Calculated properties

According to r²SCAN + transition-state theory with r²SCAN vibrations, TiSi (Pnma) (0.2 at.% excess Ti) (remark: this method missed its lab check on diffusion in compounds; leaves out a mechanism that could be faster; a lower path may exist; uses lower magnetic states in which it wasn't relaxed) has an Ea of the net-transport (non-tracer) diffusivity of Ti along a at 300 °C of 3.10 eV, a log₁₀(Da / cm² s⁻¹) for net Ti transport at 100 °C (non-tracer) of -45.6, a log₁₀(Da / cm² s⁻¹) for net Ti transport at 300 °C (non-tracer) of -30.8, a log₁₀(Da / cm² s⁻¹) for net Ti transport at 400 °C (non-tracer) of -26.8, a D0 of Ti along the a axis for net transport (not tracer diffusion) of 0.0003 cm²/s and a ΔV* for Ti diffusion ∥ a (net transport, not tracer) of 0.72 atomic volumes.